Simulation summary

1. aqueous [Ir(NH3)4(H2O)2]⁴⁺, octahedral, doublet: B3LYP-D4/C-PCM with 12 explicit outer waters (remark: a structure keeps a stray imaginary mode; a species often fell apart among outer waters) number of solute–outer water hydrogen bonds with the solute as donor 12, no. of H-bonds accepted from outer H₂O 0.00